DFT results

BaSiO3 (P212121), Lu substituting for Ba, 12.5% Lu | DFT (r2SCAN) | average distance from the impurity site to the 7 nearest atoms: 2.437 Å | change in average atomic volume: -1.083 %
Nb5Te4 (I4/m), Sc substituting for Nb (7-fold site), 1 in 15 | DFT (r2SCAN) (remark: doubtful: the cells may differ in a second way, such as a distortion that only some of them made, so their differences needn't come from the stated change) | average distance from the impurity site to the 7 nearest atoms: 2.975 Å
Pt₃Sr₄P (Pmm2, No. 25), Hf_{Sr} (next to 4 P and 3 Pt), 1 in 16 | DFT (r2SCAN) (remark: doubtful: the result may have an error that comes from the set-up or the analysis) | average distance from the impurity site to the 7 nearest atoms: 2.938 Å